Computed values

| compound | system | method | quadrupole coupling eQVzz/h of ⁶⁹Ga [MHz] | net spin on the atom (in its Voronoi cell) [electrons] |
|---|---|---|---|---|
| gallium nitride (GaN) | vacancy-sulfur pair (V_N–S_N), charge +1, spin 1/2, about C1 symmetry, nucleus: Ga with 4 N at 1.94 to 1.95 Å, 3.16 Å from the atom with the most spin | PBEsol on HSE06 geometries | 5.07 | 0.010 |